The (100) surface plane of Ir3Zn [I4/mmm] (3.8 Å thick) was studied in vdW-DF, where its work function φ equals 4.63 eV.